First-principles data

rearranged form of amorphous Si3N4 with F and NH, one impact of a neutral 50 eV Ar atom, incident at 75° from the normal, on a line that passes 0.80 Å from H 0.7 Å above the top and 1.53 Å from N at the top, slab at 0 K by r2SCAN molecular dynamics (remark: one trajectory, not a mean; a learned potential made the glass) → greatest recoil energy of any of the slab's N atoms 1.93 eV, greatest recoil energy of any of the slab's F atoms 9.94 eV, greatest recoil energy of any of the slab's H atoms 2.20 eV